Simulation summary

With PBEsol, we obtain for sulfur solute at the Σ7 CSL symmetric tilt boundary (321)[-111] in fcc rhodium (one impurity atom per 0.81 nm²) (remark: the same calculation in r2SCAN missed its lab check) a ΔE_seg for the most stable segregation site, bulk Rh substitutional reference (negative = attractive) of -1.66 eV.